{"compound": "monoclinic CeFe8Ni4", "space_group": "C2/m, no. 12", "method": "r²SCAN", "total magnetic moment per atom [Bohr magnetons per atom]": 1.8}
{"compound": "Pb2ZnWO6", "space_group": "Pnma", "method": "r2SCANh", "volume [Å^3/atom]": 13}
{"compound": "CdTeO3", "space_group": "R-3", "method": "HSE", "calculated VBM–CBM gap [eV]": 4.0, "observed": "CdTeO3 (phase not stated): band gap = 3.9 eV (direct)"}
{"compound": "Mn2SnSe4", "space_group": "C2/m", "method": "r²SCAN", "crystallographic density D_x [g cm⁻³]": 5.22, "E_hull (compound itself excluded from the hull) [meV/atom]": 78, "cohesive energy E_c [eV atom⁻¹]": 3.47}
{"compound": "KLiF2", "space_group": "I-42d", "method": "r2SCAN+rVV10", "total magnetic moment per atom [Bohr magnetons per atom]": 0.0}
{"compound": "cubic Fr2GeH6", "space_group": "Fm-3m, no. 225", "method": "r²SCAN", "ε_∞ (r2SCAN)": 3.18}
{"compound": "triclinic AgMnF6", "space_group": "P-1, no. 2", "method": "spin-polarised G0W0@HSE06", "separation between the conduction band edge and the lowest unoccupied d level in G₀W₀ starting from HSE06 [eV]": 0.00}
{"compound": "orthorhombic U3Ir4Ge4", "space_group": "Immm, no. 71", "method": "GGA-PBEsol", "maximum local magnetic moment [μB]": 1.59, "magnetization [T]": 0.00, "magnitude of the spin polarisation of the Fermi-level density of states [%]": 0.0, "lowest energy among non-FM spin configurations, referenced to FM [meV per magnetic atom]": -10}
{"compound": "Lu3Pt3AlSi2", "space_group": "P-62m", "method": "r²SCAN", "total magnetic moment per atom [Bohr magnetons per atom]": 0.0}
{"compound": "cubic Sm3CBi", "space_group": "Pm-3m, no. 221", "method": "r²SCAN", "crystallographic density D_x [g cm⁻³]": 8.74, "E_hull (compound itself excluded from the hull) [meV/atom]": 57, "D(E_F) [per eV per atom]": 0.57}
{"compound": "trigonal bismuth trioxide", "space_group": "P-3m1, no. 164", "method": "r²SCAN", "E_form [eV atom⁻¹]": -1.2, "observed": "Bi2O3 (monoclinic, P21/c): formation enthalpy = -574 kJ/mol (298 K)"}
{"compound": "orthorhombic BaAu2SnTe4", "space_group": "I222, no. 23", "method": "r2SCAN+rVV10", "crystallographic density D_x [g cm⁻³]": 7.04, "E_hull (compound itself excluded from the hull) [meV/atom]": 35, "cohesive energy E_c [eV atom⁻¹]": 3.53}
{"compound": "orthorhombic nitrogen oxychloride", "space_group": "Pnma, no. 62", "method": "r2SCAN+D4", "crystallographic density D_x [g cm⁻³]": 1.96, "E_hull (compound itself excluded from the hull) [meV/atom]": 107}
{"compound": "tetragonal BaFeH8", "space_group": "I-4m2, no. 119", "method": "HSE", "volume [Å^3/atom]": 9}
{"compound": "Pb5O4S", "space_group": "P4/nmm", "method": "DD-r2SCANH with spin-orbit coupling", "calculated VBM–CBM gap [eV]": 2.0}
{"compound": "monoclinic AgAuBr4", "space_group": "C2/c, no. 15", "method": "rev-vdW-DF2", "volume [Å^3/atom]": 28}